DFT results

gaseous (SiF3)2O, name: hexafluorodisiloxane | ωB97X-D3(BJ) | distance between bonded silicon and fluorine atoms: 1.569 Å | distance between bonded silicon and oxygen atoms: 1.604 Å